{"compound": "Mg2NbMoO6", "space_group": "R3", "system": "absolute temperature 300 K", "method": "r2SCAN+U", "lattice component of thermal conductivity (κl) [W/mK]": 8.9, "monoisotopic lattice thermal conductivity [W/mK]": 9.0, "lattice thermal conductivity κL for 100 nm grains [W/mK]": 5.5, "phonon thermal diffusivity Dph [mm²/s]": 3.1, "volumetric heat capacity at constant volume [MJ/(m³ K)]": 2.83, "heat-capacity-weighted phonon–phonon linewidth in per cent of frequency": 1.7}
{"compound": "wurtzite GaAs", "space_group": "P63mc", "system": "at 300 K", "method": "r²SCAN", "lattice component of thermal conductivity (κl) [W/mK]": 38, "monoisotopic lattice thermal conductivity [W/mK]": 39, "lattice thermal conductivity κL for 100 nm grains [W/mK]": 15, "phonon thermal diffusivity Dph [mm²/s]": 22, "volumetric heat capacity at constant volume [MJ/(m³ K)]": 1.69, "heat-capacity-weighted phonon–phonon linewidth in per cent of frequency": 0.48, "lab value": "GaAs (F-43m): thermal conductivity = 0.46 W/(cm K) (300 K)"}
{"compound": "NiBSe3", "space_group": "C2/m", "system": "at 600 K", "method": "r2SCAN+rVV10", "lattice component of thermal conductivity (κl) [W/mK]": 16, "monoisotopic lattice thermal conductivity [W/mK]": 17, "lattice thermal conductivity κL for 100 nm grains [W/mK]": 8.1, "phonon thermal diffusivity Dph [mm²/s]": 7.4, "volumetric heat capacity at constant volume [MJ/(m³ K)]": 2.19, "heat-capacity-weighted phonon–phonon linewidth in per cent of frequency": 2.0}
{"compound": "Sr2NiTeO6", "space_group": "P21/c", "system": "at 600 K", "method": "r2SCAN+U", "κL along a [W/mK]": 1.4, "lattice thermal conductivity κl in the b direction [W/mK]": 1.4, "phonon thermal conductivity parallel to c [W/mK]": 1.3}
{"compound": "NiInCr4Se8", "space_group": "F-43m", "system": "at 600 K", "method": "r²SCAN", "lattice component of thermal conductivity (κl) [W/mK]": 3.9, "monoisotopic lattice thermal conductivity [W/mK]": 4.0, "lattice thermal conductivity κL for 100 nm grains [W/mK]": 2.5, "phonon thermal diffusivity Dph [mm²/s]": 2.1, "volumetric heat capacity at constant volume [MJ/(m³ K)]": 1.92, "heat-capacity-weighted phonon–phonon linewidth in per cent of frequency": 2.0}
{"compound": "Zn4MnSe5", "space_group": "R3m", "system": "absolute temperature 300 K", "method": "r²SCAN", "lattice component of thermal conductivity (κl) [W/mK]": 12, "monoisotopic lattice thermal conductivity [W/mK]": 12, "lattice thermal conductivity κL for 100 nm grains [W/mK]": 5.7, "phonon thermal diffusivity Dph [mm²/s]": 6.8, "volumetric heat capacity at constant volume [MJ/(m³ K)]": 1.70, "heat-capacity-weighted phonon–phonon linewidth in per cent of frequency": 1.1}
{"compound": "Mn2Pd3O8", "space_group": "C2/m", "system": "at 600 K", "method": "r2SCAN+U", "κL along a [W/mK]": 4.9, "lattice thermal conductivity κl in the b direction [W/mK]": 8.9, "phonon thermal conductivity parallel to c [W/mK]": 9.7}
{"compound": "GaGeAsSe", "space_group": "P3m1", "system": "absolute temperature 300 K", "method": "r2SCAN+rVV10", "lattice component of thermal conductivity (κl) [W/mK]": 18, "monoisotopic lattice thermal conductivity [W/mK]": 19, "lattice thermal conductivity κL for 100 nm grains [W/mK]": 8.6, "phonon thermal diffusivity Dph [mm²/s]": 11, "volumetric heat capacity at constant volume [MJ/(m³ K)]": 1.59, "heat-capacity-weighted phonon–phonon linewidth in per cent of frequency": 0.59}